First-principles data

crystal & symmetry & system & functional & average volume per atom [Å³ per atom] \\
\hline
Hf3Ta4TiSi4 & Amm2 & -2% biaxial strain in the (001) plane & r2SCAN meta-GGA & 16.3 \\
ordered Mo$_{0.5}$W$_{0.5}$B$_{2}$ & R3m & - & PET-OMat-S (machine-learned potential) & 9.2 \\